When a sheet of Re₂SSeTe₂ (space group P1̄) (2L) is calculated with r²SCAN+D3(BJ), the ionization potential (IP) is 5.10 eV.